DFT results

[r²SCAN on HSE06 geometries] diamond-cubic Ge (space group Fd-3m, No. 227), interstitial titanium atom (Ti_i), at the measured lattice, charge +1, spin 3/2, about Td symmetry, nucleus: Ge with 4 Ge at 2.45 Å, 6.33 Å from the atom with the most spin, mean of 24 alike (remark: the isotropic part lacks core polarization): isotropic ⁷³Ge hyperfine constant = -1.02 MHz, b(⁷³Ge) (hyperfine tensor with A∥ = a + 2b) = -0.06 MHz